DFT (r2SCAN) predicts that BaCaGe in Pnma has a hydrostatic pressure coefficient of the energy gap of -45.1 meV/GPa, a theoretical band-gap deformation potential dE_g/d ln V of 1.46 eV, a theoretical slope of the minimum direct gap vs. ln(V/V_0) of 1.46 eV and a bulk modulus (K) of 32.3 GPa.

DFT (r2SCAN) predicts that orthorhombic silver gold fluoride AgAuF4 in Fddd has a hydrostatic pressure coefficient of the energy gap of -89.9 meV/GPa, a theoretical band-gap deformation potential dE_g/d ln V of 2.97 eV, a theoretical slope of the minimum direct gap vs. ln(V/V_0) of 3.40 eV and a bulk modulus (K) of 33.1 GPa.

r2SCAN+rVV10 gives AgNO2 in C2 a hydrostatic pressure coefficient of the energy gap of -76.0 meV/GPa, a theoretical band-gap deformation potential dE_g/d ln V of 2.87 eV, a theoretical slope of the minimum direct gap vs. ln(V/V_0) of 3.02 eV and a bulk modulus (K) of 37.7 GPa.

DFT (r2SCAN) predicts that rhombohedral barium lutetium oxide Ba3Lu4O9 in R3 has a hydrostatic pressure coefficient of the energy gap of 18.4 meV/GPa, a theoretical band-gap deformation potential dE_g/d ln V of -2.21 eV, a theoretical slope of the minimum direct gap vs. ln(V/V_0) of -2.21 eV and a bulk modulus (K) of 120 GPa.

DFT (r2SCAN) predicts that monoclinic gold iridium sulfide AuIrS4 in P2/m has a hydrostatic pressure coefficient of the energy gap of -26.1 meV/GPa, a theoretical band-gap deformation potential dE_g/d ln V of 1.65 eV, a theoretical slope of the minimum direct gap vs. ln(V/V_0) of -0.75 eV and a bulk modulus (K) of 63.2 GPa.

r2SCAN+U gives mcconnellite (CuCrO2) a hydrostatic pressure coefficient of the energy gap of 5.0 meV/GPa, a theoretical band-gap deformation potential dE_g/d ln V of -0.79 eV, a theoretical slope of the minimum direct gap vs. ln(V/V_0) of -1.91 eV, a d ln μ/d ln V of the magnetic moment μ of 0.25 and a bulk modulus (K) of 160 GPa. When it is measured, the bulk modulus is 156 GPa (delafossite, powder, 298 K, 3rd-order Birch-Murnaghan fit, high-pressure XRD).

r2SCAN+U predicts that triclinic sodium chromium oxide Na4CrO4 in P-1 has a hydrostatic pressure coefficient of the energy gap of 32.7 meV/GPa, a theoretical band-gap deformation potential dE_g/d ln V of -1.93 eV, a theoretical slope of the minimum direct gap vs. ln(V/V_0) of -1.95 eV, a d ln μ/d ln V of the magnetic moment μ of 0.07 and a bulk modulus (K) of 59.0 GPa.

DFT (r2SCAN) predicts that orthorhombic Cu3AsS4 in Pmn2_1 has a hydrostatic pressure coefficient of the energy gap of 39.6 meV/GPa, a theoretical band-gap deformation potential dE_g/d ln V of -3.22 eV, a theoretical slope of the minimum direct gap vs. ln(V/V_0) of -3.22 eV and a bulk modulus (K) of 81.3 GPa.

DFT (r2SCAN) predicts that orthorhombic magnesium tantalum niobium oxide MgTaNbO6 in P2_12_12 has a hydrostatic pressure coefficient of the energy gap of 9.5 meV/GPa, a theoretical band-gap deformation potential dE_g/d ln V of -1.45 eV, a theoretical slope of the minimum direct gap vs. ln(V/V_0) of -1.45 eV and a bulk modulus (K) of 152 GPa.

r2SCAN+rVV10 predicts that HfNI in R-3m has a hydrostatic pressure coefficient of the energy gap of -12.7 meV/GPa, a theoretical band-gap deformation potential dE_g/d ln V of 0.54 eV, a theoretical slope of the minimum direct gap vs. ln(V/V_0) of -0.57 eV and a bulk modulus (K) of 42.5 GPa.

DFT (r2SCAN) predicts that YMg2Ti3S8 in R-3m has a hydrostatic pressure coefficient of the energy gap of -22.8 meV/GPa, a theoretical band-gap deformation potential dE_g/d ln V of 1.70 eV, a theoretical slope of the minimum direct gap vs. ln(V/V_0) of 1.60 eV, a d ln μ/d ln V of the magnetic moment μ of 0.45 and a bulk modulus (K) of 74.3 GPa.

DFT (r2SCAN) predicts that tetragonal ZnSeO4 in I-4 has a hydrostatic pressure coefficient of the energy gap of 13.5 meV/GPa, a theoretical band-gap deformation potential dE_g/d ln V of -0.23 eV, a theoretical slope of the minimum direct gap vs. ln(V/V_0) of 0.10 eV and a bulk modulus (K) of 17.2 GPa.

DFT (r2SCAN) predicts that monoclinic Y2(SO4)3 in C2/c has a hydrostatic pressure coefficient of the energy gap of 69.0 meV/GPa, a theoretical band-gap deformation potential dE_g/d ln V of -4.55 eV, a theoretical slope of the minimum direct gap vs. ln(V/V_0) of -3.98 eV and a bulk modulus (K) of 65.9 GPa.

r2SCAN+rVV10 predicts that rhombohedral CaLaAsSe in R3m has a hydrostatic pressure coefficient of the energy gap of -43.9 meV/GPa, a theoretical band-gap deformation potential dE_g/d ln V of 2.56 eV, a theoretical slope of the minimum direct gap vs. ln(V/V_0) of 2.22 eV and a bulk modulus (K) of 58.2 GPa.

r2SCAN+rVV10 gives triclinic vanadium chloride VCl5 in P-1 a hydrostatic pressure coefficient of the energy gap of -47.0 meV/GPa, a theoretical band-gap deformation potential dE_g/d ln V of 0.70 eV, a theoretical slope of the minimum direct gap vs. ln(V/V_0) of 0.16 eV and a bulk modulus (K) of 14.9 GPa.

r2SCAN+rVV10 predicts that triclinic C7H9NO2 in P-1 has a hydrostatic pressure coefficient of the energy gap of -154 meV/GPa, a theoretical band-gap deformation potential dE_g/d ln V of 2.30 eV, a theoretical slope of the minimum direct gap vs. ln(V/V_0) of 1.97 eV and a bulk modulus (K) of 14.9 GPa.

DFT (r2SCAN) predicts that monoclinic strontium silver fluoride SrAgF4 in C2/m has a hydrostatic pressure coefficient of the energy gap of 3.1 meV/GPa, a theoretical band-gap deformation potential dE_g/d ln V of -0.15 eV, a theoretical slope of the minimum direct gap vs. ln(V/V_0) of -0.04 eV, a d ln μ/d ln V of the magnetic moment μ of 0.11 and a bulk modulus (K) of 49.5 GPa.

DFT (r2SCAN) gives orthorhombic scandium selenide Sc2Se3 in Fddd a hydrostatic pressure coefficient of the energy gap of -65.8 meV/GPa, a theoretical band-gap deformation potential dE_g/d ln V of 3.39 eV, a theoretical slope of the minimum direct gap vs. ln(V/V_0) of 3.60 eV and a bulk modulus (K) of 51.5 GPa.

DFT (r2SCAN) predicts that orthorhombic Pb2Al2Si2O9 in Pbcn has a hydrostatic pressure coefficient of the energy gap of -57.0 meV/GPa, a theoretical band-gap deformation potential dE_g/d ln V of 5.89 eV, a theoretical slope of the minimum direct gap vs. ln(V/V_0) of 6.13 eV and a bulk modulus (K) of 103 GPa.

DFT (r2SCAN) predicts that triclinic CdP4O11 in P-1 has a hydrostatic pressure coefficient of the energy gap of 27.9 meV/GPa, a theoretical band-gap deformation potential dE_g/d ln V of -0.79 eV, a theoretical slope of the minimum direct gap vs. ln(V/V_0) of -0.77 eV and a bulk modulus (K) of 28.2 GPa.

r2SCAN+U predicts that monoclinic bismuth nickel hafnium oxide Bi2NiHfO6 in P2_1/c has a hydrostatic pressure coefficient of the energy gap of 8.5 meV/GPa, a theoretical band-gap deformation potential dE_g/d ln V of -1.36 eV, a theoretical slope of the minimum direct gap vs. ln(V/V_0) of -1.36 eV, a d ln μ/d ln V of the magnetic moment μ of -0.01 and a bulk modulus (K) of 160 GPa.

r2SCAN+rVV10 gives triclinic Sn2H3CPO3Cl2 in P-1 a hydrostatic pressure coefficient of the energy gap of -128 meV/GPa, a theoretical band-gap deformation potential dE_g/d ln V of 2.15 eV, a theoretical slope of the minimum direct gap vs. ln(V/V_0) of 2.02 eV and a bulk modulus (K) of 16.8 GPa.

DFT (r2SCAN) gives cubic intermetallic NbV2Al in Fm-3m a hydrostatic pressure coefficient of the energy gap of -6.1 meV/GPa, a theoretical band-gap deformation potential dE_g/d ln V of 0.88 eV, a theoretical slope of the minimum direct gap vs. ln(V/V_0) of 0.88 eV, a d ln μ/d ln V of the magnetic moment μ of 1.05 and a bulk modulus (K) of 144 GPa.

r2SCAN+U predicts that rhombohedral SrBiMnFeO6 in R3 has a hydrostatic pressure coefficient of the energy gap of 29.6 meV/GPa, a theoretical band-gap deformation potential dE_g/d ln V of -4.57 eV, a theoretical slope of the minimum direct gap vs. ln(V/V_0) of -4.82 eV, a d ln μ/d ln V of the magnetic moment μ of 0.12 and a bulk modulus (K) of 154 GPa.

r2SCAN+rVV10 gives monoclinic C10H22MgO2 in C2/c a hydrostatic pressure coefficient of the energy gap of 70.8 meV/GPa, a theoretical band-gap deformation potential dE_g/d ln V of -0.86 eV, a theoretical slope of the minimum direct gap vs. ln(V/V_0) of -0.87 eV and a bulk modulus (K) of 12.2 GPa.

DFT (r2SCAN) gives tetragonal Y2GeWO8 in I-4 a hydrostatic pressure coefficient of the energy gap of 11.6 meV/GPa, a theoretical band-gap deformation potential dE_g/d ln V of -1.79 eV, a theoretical slope of the minimum direct gap vs. ln(V/V_0) of -2.56 eV and a bulk modulus (K) of 154 GPa.

DFT (r2SCAN) predicts that hexagonal La2O2S in P6_3/mmc has a hydrostatic pressure coefficient of the energy gap of 23.2 meV/GPa, a theoretical band-gap deformation potential dE_g/d ln V of -2.42 eV, a theoretical slope of the minimum direct gap vs. ln(V/V_0) of -2.92 eV and a bulk modulus (K) of 104 GPa.

DFT (r2SCAN) predicts that AgPbAsS3 in P21/c has a hydrostatic pressure coefficient of the energy gap of 12.4 meV/GPa, a theoretical band-gap deformation potential dE_g/d ln V of -0.38 eV, a theoretical slope of the minimum direct gap vs. ln(V/V_0) of -0.49 eV and a bulk modulus (K) of 30.8 GPa.

r2SCAN+rVV10 predicts that triclinic C20H14ClN in P-1 has a hydrostatic pressure coefficient of the energy gap of -87.4 meV/GPa, a theoretical band-gap deformation potential dE_g/d ln V of 0.85 eV, a theoretical slope of the minimum direct gap vs. ln(V/V_0) of 0.84 eV and a bulk modulus (K) of 9.7 GPa.

DFT (r2SCAN) gives NaCuSe in P4/nmm a hydrostatic pressure coefficient of the energy gap of 67.1 meV/GPa, a theoretical band-gap deformation potential dE_g/d ln V of -3.09 eV, a theoretical slope of the minimum direct gap vs. ln(V/V_0) of -3.09 eV and a bulk modulus (K) of 46.1 GPa.

r2SCAN+rVV10 gives γ-SeO2 in Pmc2_1 a hydrostatic pressure coefficient of the energy gap of -0.4 meV/GPa, a theoretical band-gap deformation potential dE_g/d ln V of 0.01 eV, a theoretical slope of the minimum direct gap vs. ln(V/V_0) of 1.13 eV and a bulk modulus (K) of 27.1 GPa.

r2SCAN+rVV10 gives orthorhombic Ag2SiTe3 in Cmc2_1 a hydrostatic pressure coefficient of the energy gap of 65.2 meV/GPa, a theoretical band-gap deformation potential dE_g/d ln V of -3.11 eV, a theoretical slope of the minimum direct gap vs. ln(V/V_0) of -3.02 eV and a bulk modulus (K) of 47.6 GPa.